First-principles data

O vacancy occupied by a single H atom in amorphous In-Ga-Zn-O (In:Ga:Zn = 4:2:3), charge state -1, H bonded to Ga (1.59 Å) and In (2.18 Å), closest O 2.45 Å away from H | r2SCAN meta-GGA (remark: a learned potential made the glass; this method's wavenumbers just missed their lab check) | highest harmonic vibrational frequency of H 1766 cm-1 | net atomic charge of H from Bader analysis -0.49 e
the aqueous cleavage of the Zn-O bond of Zn(OH)(H2O)2-OZn(OH)(H2O)2 (a cluster model of an oxide of In, Ga, Zn or Sn, such as IGZO or ITO) by HO2⁻ (keeping its O-O bond), 3 further explicit waters, etchant at 1 mol/L, a path on which the metal first binds the new group | ωB97M-V/SMD//B3LYP-D4 (remark: this method missed its lab check; includes the metal's uptake of water; the metal may hold too few waters; forms with a further bridge, which can be much lower, were left out) | ΔG(separated reactants → reactant complex) at 25 °C -26.8 kJ mol⁻¹ | ΔG_TS1 referenced to the separate reactants (Zn–O bond making and H transfer, T = 25 °C) -19.4 kJ mol⁻¹ | Gibbs free energy change from the separated reactants to the bond-intact intermediate bearing a new non-water ligand on the metal center at 25 °C -27.6 kJ mol⁻¹ | free energy of the second transition state (Zn–O bond breaking) relative to the isolated reactants at 25 °C -4.0 kJ mol⁻¹ | G_rel of the product complex (25 °C, reference: infinitely separated reactants) -12.6 kJ mol⁻¹
gaseous Zn(GeH3)Cl, name: chloro(germyl)zinc | ωB97M-V//ωB97X-D3(BJ) | Zn 4s AO contribution to the excess-electron MO (optimized anion) 44 % | Ge 4p AO contribution to the excess-electron MO (optimized anion) 14 % | Ge 4s AO contribution to the excess-electron MO (optimized anion) 9 % | Cl 3p AO contribution to the excess-electron MO (optimized anion) 6 % | H 1s AO contribution to the excess-electron MO (optimized anion) 4 % | residual weight of the relaxed anion's extra-electron orbital after projecting out the occupied free-atom shells 22 %
amorphous Ga-Zn oxide (Ga:Zn = 5:1), O atom (neighbours Ga at 1.83 Å (which has 4 O), Ga at 1.84 Å (5 O), Zn at 1.96 Å (4 O); 2.4 Å from the defect) at interstitial H (charge 0; as H on metal; nearest metals Zn at 1.9 Å, Ga at 2.2 Å, Ga at 2.8 Å, Ga at 2.9 Å and Ga at 3.0 Å) | HSE06 on r2SCAN geometries (remark: a learned potential made the glass; this form is never the stable one in HSE06) | s-orbital spin population in the atom's PAW sphere 0.002 electrons | on-site p spin magnetisation within the PAW radius 0.060 electrons
gaseous SnMe3Ph⁺, doublet, cation of: trimethyl(phenyl)tin | ωB97X-D3(BJ) | Hirshfeld charge q(Sn) 0.60 e | Hirshfeld charge on each CH3 ligand -0.03 e | Hirshfeld charge on the phenyl ligand 0.49 e | Hirshfeld spin on Sn 0.07 | lowest net spin Nα − Nβ on one Me ligand (Hirshfeld partitioning) -0.01 | highest methyl ligand spin population (Hirshfeld) 0.03
H_O in orthorhombic Hf0.5Zr0.5O2 between TiN(111) electrodes with 5.6 extra O per nm², 1.9 Å from the terminating plane of the electrode at interface 1, local bonding 2 Hf + 3 Ti, density per area 6.3×10¹³ cm⁻² | DFT (PBEsol) (remark: one site in one model; the oxide holds a little charge at the Fermi level; only its sign was checked against measurements) | shift in electron barrier height (positive if the EWF increases) 0.08 eV
hydrogenated a-Si containing 10 atomic percent hydrogen (represented by H12Si108), one CO2 molecule, most favorable site in one cell, center to nearest glass atom 2.11 Å before insertion, shortest contact after insertion 2.26 Å for O–H | r2SCAN on r2SCAN+rVV10 geometries (remark: not checked against measurements; a learned potential made the glass; for the intact gas, which may also react with the glass) | gas insertion energy E_ins (w.r.t. the free gas, negative for binding) 0.43 eV
amorphous InGaZnO_x (In/Ga/Zn molar ratio 3/1/2), O atom (neighbours Zn at 1.96 Å (which has 4 O), Zn at 2.06 Å (4 O), In at 2.11 Å (6 O), In at 2.13 Å (5 O)), sample 4, generated by quenching, no defect introduced, smeared by 1 eV, energy axis anchored to the peak position measured for ZnO | r2SCAN with half a core hole (remark: such values missed their lab check; a learned potential made the glass) | X-ray absorption onset E_onset at the O K edge (0.25 Mb criterion) 531.94 eV | O K-edge XAS centroid (528–548 eV) 538.90 eV | energy of the 1st of 3 peaks in the oxygen K-edge X-ray absorption spectrum 534.5 eV | position of the 2nd of 3 oxygen K-edge absorption peaks 539.8 eV | O K-edge absorption peak energy (3rd of 3 peaks) 545.3 eV
a-InGaZnO4 at a low density of 4.75 g/cm³, Ga atom (bonded to 4 O at 1.83 to 1.93 Å), pristine, quenched model 2 | HSE06 on r2SCAN geometries (remark: such values missed their lab check; a learned potential made the glass) | gallium-71 quadrupolar coupling C_Q 24.5 MHz
removal of one chlorine atom from an isolated MoF4Cl2 molecule to leave MoF4Cl | CCSD(T)//ωB97X-D3(BJ) (remark: not checked against measurements; some of this molecule's thresholds have a large triples correction) | bond dissociation energy at 0 K 1.77 eV
P42/mnm phase of SnO2 containing 1.7×10²¹ tantalum atoms per cm³ in place of 6.25% of its tin atoms, regularly spaced neutral dopants, constrained to the pristine r2SCAN cell, no SO coupling | LAK on r2SCAN geometries (remark: the same calculation in HSE06 missed its lab check; dopant states pin the Fermi level, so the carrier count is an estimate) | band-filling shift of the absorption edge for as many electrons in the rigid bands of the dopant-free host 1.557 eV | electron optical mass (pristine host, rigid-band model, same carrier concentration) 0.423 m₀ | bare plasma frequency ωp of the pristine host under rigid-band n-type doping to the same carrier density 2.08 eV
α-cristobalite SiO2(101) surface with 4.9 single silanol groups per nm², N atom (in C9H23HfN3; bonded to 2 C and Hf; accepting an H bond from O; one of 2 alike) of the adsorbed product of the step O-Hf(NEtMe)3* + H → O-Hf(NEtMe)2(NMeCHMe)* + H2 (earlier: Hf(NEtMe)4 binds at O-H and loses NEtMe as HNEtMe), 0.61 nm⁻² coverage | PBEsol ΔSCF on r2SCAN+rVV10 geometries (remark: not checked against measurements; the product may have lower forms) | ΔBE(N 1s) relative to N bonded to 2 C and 1 Hf in Hf(NEtMe)4(g) 0.30 eV